DFT results

We ran HSE06 on r²SCAN+rVV10 geometries on a parallel bilayer of WSi2N4 in AbBcBbA BcCaCcB stacking (at -4% biaxial strain, sites lettered from the bottom, anions in capitals) (remark: not checked against measurements) and found that its interlayer electrostatic potential difference (top minus bottom, averaged over each layer's atoms) is 78.6 mV.
When a bilayer of BiTeCl (Te-Bi-Cl from the bottom) on BiTeCl (Cl-Bi-Te from the bottom) in AcB CaB stacking (sites lettered from the bottom, anions in capitals) is calculated with HSE06 on r²SCAN+rVV10 geometries (remark: not checked against measurements), the interlayer electrostatic potential difference (top minus bottom, averaged over each layer's atoms) is -35.2 mV.